Calculations on AgPt₂Pd₃ (P4/mmm) with r2SCAN meta-GGA yield a d ln M/d ln V of 3.91 and a bulk modulus of 188 GPa.

With r2SCAN meta-GGA, we obtain for IrLaSr (P2₁/m) a R at λ = 450 nm of 39 %, a R at λ = 550 nm of 38 %, a R at λ = 633 nm of 40 % and a R at λ = 650 nm of 42 %.